Compound	Space group	System	Theory	Remark	Isotropic hyperfine parameter a(⁶⁹Ga) [MHz]	Anisotropic part (A∥ − a_iso)/2 of the ⁶⁹Ga hyperfine interaction [MHz]
wurtzite GaN	P63mc	Ag on Ga's site, charge -1, spin 1/2, about C3v symmetry, nucleus: Ga with 4 N at 1.92 to 1.96 Å, 1.92 Å from the atom with the most spin, mean of 3 alike	HSE06	the isotropic part lacks core polarization	-55.5	0.77